First-principles data

According to r²SCAN+rVV10, a C atom (bonded to O and 2 C) of intact adsorbed hexafluoroacetylacetone (enol) on (1̄11)-oriented monoclinic HfO₂ after surface hydroxylation (2.3 × 10¹⁴ terminal and 2.3 × 10¹⁴ bridging OH groups/cm²) (adsorbate coverage of 0.76 per nm²) (remark: at best metastable, as a reacted form is lower; a bond of the surface opens) has a bonded C–O distance of 1.30 Å, a shortest C–C bond length of 1.35 Å, a longest C–C bond of 1.52 Å and a vertical distance above the highest heavy atom of the adsorbate-free surface of 0.9 Å.
According to r²SCAN+rVV10, a C atom (in C5HF6O2; bonded to O and 2 C; one of 2 alike) of reacted hexafluoroacetylacetone (enol) (split into C5HF6O2 (on Si) and H (on O)) on dehydrated amorphous SiO₂ with strained, exposed Si sites and 1.4 free OH/nm² (adsorbate coverage of 0.69 per nm²) (remark: one small patch, and a learned potential made the glass; the surface is metastable, as it has a lower form; other products may be lower) has a bonded C–O distance of 1.21 Å, a shortest C–C bond length of 1.46 Å, a longest C–C bond of 1.55 Å and a vertical distance above the highest heavy atom of the adsorbate-free surface of 1.1 Å.
At the r²SCAN+rVV10 level, a C atom (bonded to O, and to Ir of the surface) of intact adsorbed Mo(CO)6 on 0.25 ML O(fcc)/Ir(111)-(2×2) (adsorbate coverage of 0.98 per nm²) (remark: partly dissociated, with a bond stretched by over 18%; at best metastable, as a reacted form is lower; a bond of the surface opens) shows a bonded C–O distance of 1.18 Å, an adsorbate–substrate bond distance d(C–Ir) of 1.80 Å and a vertical distance above the highest heavy atom of the adsorbate-free surface of 0.8 Å.
At the HSE06 at r²SCAN's lattice level, a complex of a C-on-O substitution and a Hf-on-Al substitution in α-Al₂O₃ (R3̄c) (q = +1, point group C1) shows a length of the defect's C-O bond of 1.671 Å.